double-layer Mg(OH)$_2$ / r2SCAN+rVV10 / work of separation: 0.544 J/m² / shear stiffness: 68.1 GPa/nm / gap between the layers' outermost nuclei: 0.625 Å